Within HSE06 on r2SCAN+rVV10 geometries, antipolar orthorhombic (Pbca) Hf0.5Zr0.5O2 with Gd on 6.25% of the cation sites, Sc on 6.25% of the cation sites and compensating vacancies on 3.12% of the O sites (stress-free, one quasi-random Hf14Zr14Gd2Sc2O62 cell) (remark: not checked against measurements; the polar phase is strongly distorted) is found to have an energy relative to the polar Pca21 phase of 1.3 meV per formula unit.

A C atom (in C8H11O2Si; bonded to H and 2 C; one of 5 alike) of the adsorbed product of the step O-H* + SiPh(OMe)3 → O-SiPh(OMe)2* + MeOH on surface-hydroxylated m-HfO2(-111) (2.3 OH_t and 2.3 OH_br per nm²) (surface concentration Γ = 0.76 nm⁻²) was studied in PBEsol ΔSCF on r2SCAN+rVV10 geometries (remark: its lab check passed, but had no case like this; the product may have lower forms), where its core-level C 1s binding energy (from the vacuum level of the adsorbate-free surface, calibrated to one measured line) equals 289.61 eV.

Within transition-state theory on RPBE with rev-vdW-DF2's prefactor, an isolated Au adatom on clean β-Mo2N(001) (remark: the same calculation in r2SCAN+rVV10 missed its lab check on barriers) is found to have a rate per path of hopping in the easiest direction (25 °C) of 4.4 s⁻¹, a rate per path of hopping in the easiest direction (100 °C) of 1100 s⁻¹, a rate per path of hopping in the easiest direction (250 °C) of 540000 s⁻¹ and a rate per path of hopping in the easiest direction (400 °C) of 1.7e+07 s⁻¹.

An O atom (bonded to 1 Ga and 3 Zn; to 1 Ga and 2 Zn without the defect; 3.17 Å from the defect) at an O vacancy (charge 0; the missing O was bonded to 1 In, 1 Ga and 1 Zn; nearest metals Ga at 1.6 Å, Zn at 1.7 Å, In at 2.3 Å, In at 3.0 Å and Zn at 3.1 Å) in amorphous phase of In-Ga-Zn-O with 4:2:3 cation stoichiometry was studied in LAK on r2SCAN geometries (remark: such values missed their lab check; a learned potential made the glass; the sign means little, as η is near 1), where its quadrupole coupling C_Q of ¹⁷O equals -2.86 MHz.

The reaction Mo(C6H6)2 → C12H11Mo* + H* (by C-H scission, on the surface's metal atoms) at a full inhibitor layer of acetylacetone (enol) (bound by Hacac → C5H7O2* + ½ H2; 3.4 per nm²) on bare TiN(100) (1.78 nm² cell, gas at 10 Pa) was studied in transition-state theory on rev-vdW-DF2//r2SCAN+rVV10 (remark: not checked against measurements; from a constrained structure, not a true saddle; its electronic state is in doubt; with estimated vibrations), where its log10 of the rate constant of the reaction from the adsorbed state in s⁻¹ (250 °C) equals -38.0.

An In atom (bonded to 6 O; 3.47 Å from the defect) at interstitial H (charge -1; as H on metal; nearest metals Zn at 1.6 Å, Zn at 1.7 Å, In at 3.0 Å, Zn at 3.3 Å and In at 3.4 Å) in amorphous In-Zn-O with In:Zn = 2:1 was studied in LAK on r2SCAN geometries (remark: such values missed their lab check, which had only other elements; a learned potential made the glass; usually not the lowest form at this charge), where its quadrupole coupling C_Q of ¹¹⁵In equals -214 MHz.

Within r2SCAN+rVV10, polar orthorhombic (Pca21) HfO2 with Sc on 12.5% of the cation sites and compensating vacancies on 3.12% of the O sites ((111) film at 0% biaxial strain, one quasi-random Hf28Sc4O62 cell) is found to have a mean Born effective charge of Sc of 3.93 e, a mean Born effective charge of Hf of 5.15 e and a mean Born effective charge of O of -2.58 e.

the reaction Co(tmeda)(C2H4)Cl* → Co(tmeda)Cl* + C2H4* on Al/Co-terminated CoAl(110) (tmeda: tetramethylethylenediamine) was studied in r2SCAN+rVV10//rev-vdW-DF2 (remark: the same calculation in rev-vdW-DF2 missed its lab check; the energy of spin polarization is rev-vdW-DF2's; a pose with a barely broken bond is lower; may be too high, as its change with spin is borrowed; the slab's lower magnetic state isn't used), where its activation barrier from the adsorbed reactant equals 0.55 eV.

A F–P defect pair (F_{i}–P_{Si}) in 4H-SiC (lowest-energy configuration for each charge state) was studied in DD-r2SCAN (remark: the pair may not be bound; not checked against measurements), where its lowest principal value of the elastic dipole (positive if it expands the crystal) (charge +2, Fermi level at the valence band top) equals 4.9 eV, its middle principal value of the elastic dipole (positive if it expands the crystal) (charge +2, Fermi level at the valence band top) equals 5.3 eV and its highest principal value of the elastic dipole (positive if it expands the crystal) (charge +2, Fermi level at the valence band top) equals 22.5 eV.

Within ωB97M-V//PBE0-D3(BJ), the gas-phase reaction FeCl2 → FeCl + Cl (remark: unsure, as CCSD(T) disagrees; spin-contaminated; a ground state's spin is unsure) is found to have a bond dissociation enthalpy at 298 K of 454.5 kJ/mol, a Gibbs energy of reaction at 298 K and 1 bar of 418 kJ/mol, a Gibbs energy of reaction at 500 K and 1 bar of 391 kJ/mol and a Gibbs energy of reaction at 700 K and 1 bar of 365 kJ/mol.

Within r2SCAN+rVV10, the etch step F2(g) → F (on a further Si) + F (on a further Si and its neighbour Si), with the surface's Si-Si parted (the first reaction of F2 near the C-Si dimer bond of (*Si)2(*SiF)CF; C in place of the reacting Si atom) on Si(100)-(2×1), with one F on each dimer atom (1.18 nm² cell) is found to have a zero-point correction to the activation barrier (from the adsorbed state) of -0.03 eV, a zero-point correction to the transition-state energy (relative to the separated reactants) of 0.00 eV, a zero-point correction to the adsorption energy before reaction of 0.03 eV and a zero-point correction to the reaction energy (from the separated reactants to the product) of 0.05 eV.

Within harmonic transition-state theory on RPBE//rev-vdW-DF2, the reaction cyclo[C(CH2CH3)CH2CH2CH2CH]* → cyclo[C(CH2CH3)CH2CH2CHCH]* + H* on Ru/Si-terminated CsCl-type RuSi(110) (remark: the reactant is unbound in this method, so this means little) is found to have a log10 of the forward rate constant in s⁻¹ (200 °C) of 2.2, a log10 of the forward rate constant in s⁻¹ (300 °C) of 4.1 and a log10 of the forward rate constant in s⁻¹ (400 °C) of 5.4.

Within PBE0-D3(BJ)//ωB97X-D3(BJ), the gas-phase dissociative electron attachment e⁻ + TiCl3(OSiH3) → TiCl3⁻ + SiH3O (remark: not checked against measurements) is found to have a thermochemical threshold energy at 0 K of 2.53 eV.

gaseous Sn(GeH3)Cl3⁺ (doublet, cation of: trichloro(germyl)tin) was studied in ωB97X-D3(BJ), where its Sn-Ge distance equals 2.842 Å, its Sn-Cl distance (center to ligand) equals 2.252 Å, its Cl-Sn-Cl angle equals 116 degrees, its smallest Cl-Sn-Ge angle equals 101 degrees and its largest Cl-Sn-Ge angle equals 102 degrees.

Within r2SCAN with semicore states, an O atom (bonded to 1 In, 1 Ga and 1 Zn at 1.82 to 2.11 Å) in a-InGaZnO4 obtained at a quenching rate of 3 K ps⁻¹ (pristine structure from quench run 4) (remark: such values missed their lab check; a learned potential made the glass; the sign means little, as η is near 1) is found to have a quadrupole coupling C_Q of ¹⁷O of 3.86 MHz.

Within ωB97M-V//ωB97X-D3(BJ), the gas-phase dissociative ionization e⁻ + W(tBu)Cl5 → WCl5⁺ + tBu + 2 e⁻ (remark: not checked against measurements) is found to have a thermochemical threshold energy at 0 K of 9.28 eV.